r²SCAN run on Zr2BN [Cmcm], Cd interstitial (remark: with one B atom pushed out of its site, with the framework broken) finished: binding energy of one added Cd atom = -5.40 eV